Simulation summary

1. amorphous In-Ga-Zn oxide (In:Ga:Zn = 2:3:1), O atom (neighbours Ga at 1.83 Å (which has 4 O), Ga at 1.92 Å (5 O), In at 2.40 Å (6 O)), defect-free, quenched sample 4, 1 eV broadening, energy scale calibrated to ZnO's measured peak: LAK with a full core hole on r2SCAN geometries (remark: not checked against measurements; a learned potential made the glass) O K-edge XAS peak cross-section (1st of 4 peaks) 1.12 Mb, O K-edge XAS peak cross-section (peak 2 of 4) 0.80 Mb, O K-edge absorption cross section at the 3rd of 4 peaks 0.63 Mb, O K-edge absorption cross section at the 4th of 4 peaks 0.38 Mb
2. unpassivated Si0.5Ge0.5(100), p(2×2) buckled-dimer reconstruction, etch step COF2(g) → COF (on 1 Ge and 1 Si) + F (on 1 Si) (COF2 breaking its C-F bond), 1.22 nm² cell: HSE06-D3(BJ)//r2SCAN+rVV10 (remark: its k-points omit Γ, so the gap may be too wide; one random arrangement of the alloy) calculated electronic gap of the starting thin slab model, counting surface states 0.92 eV, pre-reaction highest occupied energy level of the slab with respect to vacuum -5.42 eV, energy of the lowest unoccupied state of the initial slab, referenced to vacuum -4.51 eV, calculated thin-slab band gap including surface states with the products adsorbed 1.12 eV
3. the Σ83 (119)[1-10] symmetric tilt grain boundary in rock-salt TiC: LAK + Landauer transport (remark: the same calculation in r2SCAN missed its lab check on pure metals' clean boundaries; a lower structure may exist) AR 7.67 fΩ m², average electron reflection coefficient 70.5 %, specific Landauer conductance (per unit area) 0.09190 ×10¹⁵ S/m²
4. IrAl (space group Pm-3m), Y migration by the vacancy mechanism, on Al's site, paired with a vacancy of Al: PBEsol on r2SCAN geometries (remark: the same calculation in r2SCAN missed its lab check) diffusion activation energy at constant vacancy concentration 2.20 eV
5. bare monoclinic HfO2(001), surface Hf atom (bonded to 6 O; 0.8 Å below the adsorbate-free surface's top heavy atom) beside intact adsorbed SiMe3Cl, coverage 0.95 per nm²: PBEsol ΔSCF on r2SCAN+rVV10 geometries (remark: its lab check passed, but had no case like this; the surface is metastable, as it has a lower form; at best metastable, as a reacted form is lower; a bond of the surface opens; less sure for a transition metal in a compound) Hf 4f7/2 chemical shift referenced to the substrate's own Hf 4f7/2 line -0.18 eV
6. amorphous In-Ga-Zn oxide (In:Ga:Zn = 3:1:2), Ga atom (bonded to 4 O; 3.39 Å from the defect) at an O vacancy holding two H (charge 0; as two H on metals; the missing O was bonded to 4 In; nearest metals In at 2.1 Å, In at 2.2 Å, In at 2.5 Å, In at 2.5 Å and Ga at 3.6 Å): DFT-r2SCAN (remark: such values missed their lab check; a learned potential made the glass) ⁷¹Ga C_Q 9.3 MHz, quadrupolar asymmetry parameter ηQ 0.79
7. amorphous In-Zn oxide (In:Zn = 1:2), Zn atom (bonded to 5 O; to 4 O without the defect; 3.40 Å from the defect) at an O vacancy (charge +2; the missing O was bonded to 2 In and 2 Zn; nearest metals In at 2.2 Å, Zn at 2.2 Å, In at 2.3 Å, Zn at 2.8 Å and Zn at 3.4 Å): DFT-r2SCAN (remark: such values missed their lab check; a learned potential made the glass) ⁶⁷Zn quadrupolar coupling constant C_Q 31.4 MHz, quadrupolar asymmetry parameter ηQ 0.52
8. the aqueous cleavage of the Si-N bond of Si(OSiH3)(NH2)2-NHSiH3 (a cluster model of silicon oxynitride) by H3PO4 with H3O⁺, 3 further explicit waters, etchant at 1 mol/L, its parts already together, associative path: LC-ωPBE-D3(BJ)/SMD//B3LYP-D4 (remark: this method missed its lab check; probably overstates the barrier, as another protonated group would leave first; ωB97M-V's Si-N barriers are far below those from measured etch rates) Gibbs free energy barrier at 25 °C (largest rise from the reactants or any preceding minimum) 42.3 kJ mol⁻¹, base-10 logarithm of the per-bond Eyring rate in s⁻¹ at 25 °C and a pre-associated etchant concentration of 1 mol L⁻¹ 5.4